Computed values

1. Ni2GeSi (P21/m), (010) surface, 8.4 Å film: DFT-LDA mean nearest-neighbour (NN) spacing 2.245 Å, z_max − z_min of the slab's atomic positions 6.934 Å, smallest interatomic separation 2.210 Å
2. β-GaAlO₃(001) surface, film 16.7 angstroms in thickness: GGA-PBEsol mean nearest-neighbour (NN) spacing 1.796 Å, z_max − z_min of the slab's atomic positions 15.66 Å, smallest interatomic separation 1.739 Å
3. In₄AlP₅(112̄0) surface (R3m, rhombohedral), film 6.2 angstroms in thickness: GGA-PBE mean nearest-neighbour (NN) spacing 2.497 Å, z_max − z_min of the slab's atomic positions 4.701 Å, smallest interatomic separation 2.333 Å
4. IrPtSi₂(100) surface (Pmn2₁, orthorhombic), film 5.3 angstroms in thickness: r²SCAN mean nearest-neighbour (NN) spacing 2.347 Å, z_max − z_min of the slab's atomic positions 3.379 Å, smallest interatomic separation 2.317 Å
5. Ca₂P(101̄1) surface (R3̄m, rhombohedral), film 14.2 angstroms in thickness: GGA-PBEsol mean nearest-neighbour (NN) spacing 2.770 Å, z_max − z_min of the slab's atomic positions 11.66 Å, smallest interatomic separation 2.702 Å
6. PbS, sheet: GGA-PBE mean nearest-neighbour (NN) spacing 2.819 Å, thickness between the outermost atoms 2.404 Å, average distance from S to its 4 nearest neighbors 2.819 Å
7. ZrTe₂ (P3̄m1, trigonal), isolated sheet, 1L nanosheet: PBE+D3(BJ) mean nearest-neighbour (NN) spacing 2.898 Å, thickness between the outermost atoms 3.671 Å, lattice parameter a 3.884 Å
8. TiMoN₂(101̄0) surface (P3̄m1, trigonal), film 4.9 angstroms in thickness: GGA-PBEsol mean nearest-neighbour (NN) spacing 2.032 Å, z_max − z_min of the slab's atomic positions 3.647 Å, smallest interatomic separation 1.950 Å
9. Hf₅ZrN₆(101̄0) surface (P6̄2m, hexagonal), film 9.5 angstroms in thickness: GGA-PBE mean nearest-neighbour (NN) spacing 2.186 Å, z_max − z_min of the slab's atomic positions 7.772 Å, smallest interatomic separation 2.071 Å
10. orthorhombic FeS₂(001) surface, film 5.1 angstroms in thickness: GGA-PBE (remark: doubtful) mean nearest-neighbour (NN) spacing 2.115 Å, z_max − z_min of the slab's atomic positions 3.349 Å, smallest interatomic separation 2.059 Å
11. Ti, (101̄0)-cut slab, thickness ≈ 10 Å, Al substituted for the outermost Ti: GGA-PBEsol mean nearest-neighbour (NN) spacing 2.787 Å, thickness between the outermost atoms 8.402 Å, minimum distance d_min from a substitution site to any atom in the rest of the slab 2.840 Å
12. In₂Si₂O₇(110) surface (C2/m, monoclinic), film 10.3 angstroms in thickness: DFT-LDA mean nearest-neighbour (NN) spacing 1.716 Å, z_max − z_min of the slab's atomic positions 9.450 Å, smallest interatomic separation 1.616 Å